NaBiPd2F8 in I422
functional: r2SCAN+rVV10
density: 6.12 g/cm^3
energy relative to competing phases: 25 meV atom⁻¹
cohesive energy per atom: 3.73 eV per atom

AuGa2Te4 in I4/m
functional: r2SCAN
modulus of elasticity in shear: 15 GPa
Young modulus: 38 GPa